Calculated properties

According to PET-OMAD-S (machine-learned potential), In2Si2O7 (space group C2/m) (+0.75% biaxial strain in the (100) plane) has a strain-induced change in total energy of 0.938 meV per atom and a mean in-plane stress σ∥ (positive = tensile) of 1.644 GPa.
At the PET-OMat-S (machine-learned potential) level, wolframite-type ScTaO4 (space group P2/c) (+1.6% biaxial strain in the (100) plane, other dimensions held) shows a strain-induced change in total energy of 7.089 meV per atom and a mean in-plane stress σ∥ (positive = tensile) of 5.747 GPa.
At the GFN1-xTB (tight binding) level, wurtzite BeTe (+0.75% biaxial strain in the (0001) plane) shows a strain-induced change in total energy of 1.602 meV per atom and a mean in-plane stress σ∥ (positive = tensile) of 1.578 GPa.
At the PET-MAD-S 1.6+D3(BJ) (machine-learned potential) level, Mg2C (space group Fm-3m) (-1.2% uniaxial strain along [001]) shows a strain-induced change in total energy of 1.776 meV per atom and a uniaxial stress σ (positive in tension) of -3.525 GPa.
At the PBE+D3(BJ) level, InP (+3.6% shear strain between [110] and [001]) shows a strain-induced change in total energy of 4.363 meV per atom and a tangential stress of 1.506 GPa.
According to Tersoff (force field), orthorhombic tridymite (SiO2) (space group C222_1) (-2.4% biaxial strain in the (001) plane) has a strain-induced change in total energy of 7.881 meV per atom and a mean in-plane stress σ∥ (positive = tensile) of -3.318 GPa.
According to DFT-PBEsol, a sheet of Mo2S3Se (-1% biaxial strain in its plane) has a strain-induced change in total energy of 3.346 meV per atom and an avg. in-plane σ2D (tension > 0) of -1.728 N/m.
At the PBE+D3 level, Bi6TeSe5 (space group P3m1) (-1.5% biaxial strain in the (0001) plane, other dimensions held) shows a strain-induced change in total energy of 4.656 meV per atom and a mean in-plane stress σ∥ (positive = tensile) of -1.668 GPa.
According to PET-OMat-S (machine-learned potential), cubic CsPbCl3 (space group Pm-3m) (-0.8% biaxial strain in the (111) plane) has a strain-induced change in total energy of 0.373 meV per atom and a mean in-plane stress σ∥ (positive = tensile) of -0.193 GPa.
At the MACE-MPA-0 (machine-learned potential) level, ordered Mg0.75Cd0.125Zn0.125O (space group C2/m) (+2.25% uniaxial strain along [100]) shows a strain-induced change in total energy of 3.986 meV per atom and a uniaxial stress σ (positive in tension) of 5.546 GPa.
According to PBE+D3(BJ), TaPt3S6Se2 (space group P2/m) (+1% biaxial strain in the (100) plane) has a strain-induced change in total energy of 1.573 meV per atom and a mean in-plane stress σ∥ (positive = tensile) of 1.469 GPa.
At the MACE-MPA-0 (machine-learned potential) level, BaTaO3 (space group Pm-3m) (+2% biaxial strain in the (111) plane, other dimensions held) shows a strain-induced change in total energy of 12.20 meV per atom and a mean in-plane stress σ∥ (positive = tensile) of 6.682 GPa.